Crystal  Theory  Remark  Result  measured
InAs₀.₅P₀.₁₂₅Sb₀.₃₇₅/In₀.₅₆₂₅Al₀.₄₃₇₅As₀.₁₈₇₅Sb₀.₈₁₂₅ interface on a (001) InP₀.₃₇₅Sb₀.₆₂₅ substrate  HSE06 with spin–orbit coupling  a layer has next to no gap  CBO (In₀.₅₆₂₅Al₀.₄₃₇₅As₀.₁₈₇₅Sb₀.₈₁₂₅ relative to InAs₀.₅P₀.₁₂₅Sb₀.₃₇₅) 0.792 eV; VBO (InAs₀.₅P₀.₁₂₅Sb₀.₃₇₅ relative to In₀.₅₆₂₅Al₀.₄₃₇₅As₀.₁₈₇₅Sb₀.₈₁₂₅) 0.015 eV; calculated Eg(InAs₀.₅P₀.₁₂₅Sb₀.₃₇₅) -0.005 eV; calculated Eg(In₀.₅₆₂₅Al₀.₄₃₇₅As₀.₁₈₇₅Sb₀.₈₁₂₅) 0.803 eV  -
InAs/AlSb interface on a (001) InAs substrate  HSE06 with spin–orbit coupling  -  CBO (AlSb relative to InAs) 1.351 eV; VBO (InAs relative to AlSb) -0.231 eV; calculated Eg(InAs) 0.300 eV; calculated Eg(AlSb) 1.419 eV  the interface of AlSb with InAs: conduction band offset 1.35 eV (in size), valence band offset 0.13 eV (in size)
GaSb/In0.75Al0.25As0.75Sb0.25 on GaSb(001)  HSE06 with spin–orbit coupling  -  CBO (In₀.₇₅Al₀.₂₅As₀.₇₅Sb₀.₂₅ relative to GaSb) -0.525 eV; VBO (GaSb relative to In₀.₇₅Al₀.₂₅As₀.₇₅Sb₀.₂₅) 0.467 eV; calculated Eg(GaSb) 0.589 eV; calculated Eg(In₀.₇₅Al₀.₂₅As₀.₇₅Sb₀.₂₅) 0.531 eV  -
Al₀.₈₇₅Ga₀.₁₂₅As₀.₅Sb₀.₅/GaAsSb (Sb content 43.75%) interface on a (001) InP substrate  HSE06 with spin–orbit coupling  -  CBO (GaAs₀.₅₆₂₅Sb₀.₄₃₇₅ relative to Al₀.₈₇₅Ga₀.₁₂₅As₀.₅Sb₀.₅) -0.489 eV; VBO (Al₀.₈₇₅Ga₀.₁₂₅As₀.₅Sb₀.₅ relative to GaAs₀.₅₆₂₅Sb₀.₄₃₇₅) -0.379 eV; calculated Eg(Al₀.₈₇₅Ga₀.₁₂₅As₀.₅Sb₀.₅) 1.558 eV; calculated Eg(GaAs₀.₅₆₂₅Sb₀.₄₃₇₅) 0.690 eV  -